Computed values

Formula	System	Method	Remark	Result
unsupported 8-cation-layer (101) slab cleaved from ferroelectric o-Hf₀.₅Zr₀.₅O₂ (Pca21)	polar axis c, Hf and Zr in alternate planes, 1×2 cell, with 3 × (F⁻ added on the positive face and O replaced by F on the negative face) per 74 Å² cell	r2SCAN+rVV10	not checked against measurements; the k-mesh can miss a band edge	electron affinity (from the bulk band edge, polarization's positive face) 3.10 eV; electron affinity (from the bulk band edge, polarization's negative face) 2.78 eV
a free-standing (001) film of 6 cation layers cut from monoclinic (P21/c) ZrO2	with 3 H2O taken up on each face per 27 Å² cell	HSE06 on r2SCAN+rVV10 geometries	not checked against measurements; some molecules are loosely bound and turn easily; sensitive to the arrangement of H; the k-mesh can miss a band edge	electron affinity (from the bulk band edge, face with the higher vacuum level) 2.61 eV; electron affinity (from the bulk band edge, face with the lower vacuum level) 1.61 eV